DFT results

formula & space group & case & theory & theoretical offset of the absorption edge above E_g [eV] & refractive index n (λ = 589 nm) & 589 nm birefringence \\
\hline
LiScGeS4 & Pnma & gap: G0W0, wavelength: 589, thickness: 500 & an independent-particle absorption spectrum (r2SCAN, shifted to G0W0's gap) & 0.26 & 2.39 & 0.200 \\